Simulation summary

| compound | theory | remark | result |
|---|---|---|---|
| the reaction SiHBr* → SiH* + Br* on Si-terminated Mo3Si(110) | optB88-vdW//rev-vdW-DF2 | the same calculation in rev-vdW-DF2 missed its lab check | transition-state energy relative to the adsorbed reactant 0.19 eV |
| dissociation step *CH3CH → *CH3 + *CH on the (110) facet of CoAl terminated by both Al and Co | rev-vdW-DF2 | this method missed its lab check | transition-state energy relative to the adsorbed reactant 1.16 eV |
| direct dissociation of CO* to adsorbed C and adsorbed O over Mo(110) | r2SCAN+rVV10//rev-vdW-DF2 | the same calculation in rev-vdW-DF2 missed its lab check | transition-state energy relative to the adsorbed reactant 0.90 eV; transition-state energy referenced to the vapor-phase reactant -1.26 eV |
| CCHCCHCHCC(ads) → CCHCHCCHC(ads) + C(ads) on Ru(0001) | optB88-vdW//rev-vdW-DF2 | the same calculation in rev-vdW-DF2 missed its lab check | transition-state energy relative to the adsorbed reactant 1.16 eV |